Computed values

## one adsorbed Re atom on an Ta(110) substrate
r2SCAN+rVV10 results
distance to the closest Ta atom at the transition state for the easiest surface hop: 2.39 Å
elevation above the unadsorbed surface's outermost atom at the activated state of the easiest hop: 1.76 Å
Bader charge at the saddle point for the most favorable hop: -0.94 e
unsigned Hirshfeld spin moment of the adatom in the transition state for the easiest hop: 0.00 Bohr magnetons